Simulation summary

monoclinic O₂Zr, vanadium-on-Zr substitution, charge +2, spin 1/2, about C1 symmetry, nucleus: Zr with 7 O at 2.01 to 2.32 Å, 2.15 Å from the atom with the most spin
functional: DFT-HSE06
remark: hardly checked against measurements for such a metal; a lower, rearranged state exists; the isotropic part is numerically unsure by about 3 MHz; the isotropic part lacks core polarization
⁹¹Zr principal hyperfine coupling constant of smallest magnitude: 11.0 MHz
⁹¹Zr hyperfine interaction tensor eigenvalue of second-largest magnitude: 12.0 MHz
largest-magnitude principal value of the ⁹¹Zr hyperfine tensor: 13.0 MHz